We ran r²SCAN on Mg<sub>3</sub>Zr<sub>2</sub>Ti<sub>2</sub> (space group Cmmm) and found that its mean Bader charge (Mg) is 0.32 e, its mean Bader charge (Zr) is -0.61 e and its mean Bader charge (Ti) is 0.13 e.

When Bi<sub>2</sub>N<sub>2</sub>Se<sub>3</sub> (space group P-1) is calculated with r2SCAN+rVV10, the mean Bader charge (Bi) is 1.14 e, the mean Bader charge (N) is -0.03 e and the mean Bader charge (Se) is -0.74 e.

We ran r²SCAN on Ru3PtAl4 (space group R-3m) and found that its mean Bader charge (Ru) is -2.05 e, its mean Bader charge (Pt) is -2.34 e and its mean Bader charge (Al) is 2.12 e.

We ran r²SCAN on YScAu (space group P-62m) and found that its mean Bader charge (Y) is 1.59 e, its mean Bader charge (Sc) is 1.38 e and its mean Bader charge (Au) is -2.97 e.

We ran r2SCAN+rVV10 on RbKPb<sub>2</sub>Sb<sub>2</sub> (space group P3m1) and found that its mean Bader charge (Rb) is 0.73 e, its mean Bader charge (K) is 0.76 e, its mean Bader charge (Pb) is -0.01 e and its mean Bader charge (Sb) is -0.73 e.

When CsCaGaTe3 (space group Cmcm) is calculated with r2SCAN+rVV10, the mean Bader charge (Cs) is 0.79 e, the mean Bader charge (Ca) is 1.46 e, the mean Bader charge (Ga) is 0.66 e and the mean Bader charge (Te) is -0.97 e.

We ran r²SCAN on V<sub>3</sub>Mn<sub>2</sub>Al<sub>2</sub> (space group R-3m) and found that its mean Bader charge (V) is 0.31 e, its mean Bader charge (Mn) is -0.82 e and its mean Bader charge (Al) is 0.36 e.

We ran r²SCAN on Ca<sub>2</sub>Pd<sub>2</sub>Au (space group Immm) and found that its mean Bader charge (Ca) is 1.39 e, its mean Bader charge (Pd) is -0.92 e and its mean Bader charge (Au) is -0.93 e.